{"formula": "YPd3", "sg": "I4/mmm, no. 139", "xc": "r²SCAN", "reflectance dip wavelength [nm]": 700, "R at the reflectance dip [%]": 47}
{"formula": "KLi2Au2As2", "sg": "R-3m, no. 166", "xc": "r²SCAN", "reflectance dip wavelength [nm]": 450, "R at the reflectance dip [%]": 26}
{"formula": "SrIrGa", "sg": "C2/m", "xc": "r²SCAN", "reflectance dip wavelength [nm]": 650, "R at the reflectance dip [%]": 43}
{"formula": "YRu4Sn6", "sg": "I-42m, no. 121", "xc": "r²SCAN", "reflectance dip wavelength [nm]": 610, "R at the reflectance dip [%]": 43}
{"formula": "BaNiRhZn", "sg": "R3m, no. 160", "xc": "r²SCAN", "reflectance dip wavelength [nm]": 560, "R at the reflectance dip [%]": 47}
{"formula": "CrB-type scandium monosilicide", "xc": "r²SCAN", "reflectance dip wavelength [nm]": 560, "R at the reflectance dip [%]": 40}
{"formula": "Mg2Cu2In", "sg": "C2/m", "xc": "r²SCAN", "reflectance dip wavelength [nm]": 600, "R at the reflectance dip [%]": 58}
{"formula": "GeI3Br4", "sg": "Amm2, no. 38", "xc": "r2SCAN+rVV10", "reflectance dip wavelength [nm]": 550, "R at the reflectance dip [%]": 16}
{"formula": "TaNbWMn", "sg": "F-43m, no. 216", "xc": "r²SCAN", "reflectance dip wavelength [nm]": 670, "R at the reflectance dip [%]": 53}
{"formula": "V4Mo3Pt", "sg": "P4/mmm, no. 123", "xc": "r²SCAN", "reflectance dip wavelength [nm]": 400, "R at the reflectance dip [%]": 58}
{"formula": "RuOF", "sg": "P41212, no. 92", "xc": "r²SCAN", "reflectance dip wavelength [nm]": 610, "R at the reflectance dip [%]": 28}
{"formula": "Ru3Pt", "sg": "P-6m2, no. 187", "xc": "r²SCAN", "reflectance dip wavelength [nm]": 490, "R at the reflectance dip [%]": 68}